WC run on vacancy-ordered double perovskite Cs2SnCl6 (space group #225) finished: electron effective mass = 0.61 m_e
vdW-DF-C09 run on Sr2ZrHfO6 (space group #99) finished: electron effective mass = 0.56 m_e
r²SCAN run on BaY2Ta2O9 (space group I4/mmm), at 4 GPa finished: electron effective mass = 0.45 m_e
GGA-PBE run on ScInAlN3 (space group #156), -2.25% biaxial strain parallel to (10-10) finished: electron effective mass = 0.53 m_e
PBE+D3(BJ) run on Al4Te2SeS (space group #156) finished: electron effective mass = 0.44 m_e
GGA-PBE run on Ba2SnTiO6 (space group #123), -0.5% biaxial strain parallel to (110) finished: electron effective mass = 0.66 m_e
TPSS run on HfSiO4 (space group R-3m) finished: electron effective mass = 0.84 m_e
GGA-PBEsol run on Ge4STeSe2 (space group Pm), -0.5% biaxial strain in the (001) plane (remark: doubtful) finished: electron effective mass = 0.23 m_e